At the PET-OMat-S (machine-learned potential) level, TiSiC2 in P63mc (remark: doubtful) shows an average lattice thermal conductivity at 300 K of 46.30 W/(m K), a phonon thermal conductivity perpendicular to the c-axis at 300 K of 56.27 W/(m K), a lattice thermal conductivity parallel to c (300 K) of 26.37 W/(m K) and an isotropic average of the lattice thermal conductivity tensor at 300 K in the absence of isotopic disorder of 48.04 W/(m K).
At the rVV10 level, Ti2Mo2Se5Te3 in P3m1 (+3% biaxial strain in the (0001) plane, other dimensions held) shows a lowest ω_opt(Γ) (< 0 if imaginary) of 10.15 1/cm.
At the PET-OMat-S (machine-learned potential) level, tetragonal HfTiSi in P4/nmm, no. 129 shows a lowest ω_opt(Γ) (< 0 if imaginary) of 98.39 1/cm.
At the Stillinger-Weber (force field) level, monoclinic CdHg3TeSe3 in Cm, no. 8 shows a lowest ω_opt(Γ) (< 0 if imaginary) of 63.60 1/cm.